DFT results

r²SCAN run on tetragonal Al2Au5 in #139, at 2.5 GPa finished: reflectance at 589 nm = 66.80 %, extinction coefficient at 589 nm = 3.656, refractive index at 193 nm = 1.476, extinction coefficient at 193 nm = 1.449
r²SCAN run on monoclinic RhGeS in #14 finished: reflectance at 589 nm = 44.49 %, refractive index at 589 nm = 4.270, extinction coefficient at 589 nm = 1.731, refractive index at 193 nm = 1.522, extinction coefficient at 193 nm = 2.126
rSCAN run on Sr3TiFe2O9 in P4/mmm, +1.6% uniaxial strain along [110] finished: reflectance at 589 nm = 36.07 %, refractive index at 589 nm = 2.746, extinction coefficient at 589 nm = 1.774, refractive index at 193 nm = 1.341, extinction coefficient at 193 nm = 0.761
LAK run on rhombohedral CrTa3Zr2 in #166 finished: reflectance at 589 nm = 56.97 %, refractive index at 589 nm = 3.724, extinction coefficient at 589 nm = 3.508, refractive index at 193 nm = 1.504, extinction coefficient at 193 nm = 2.553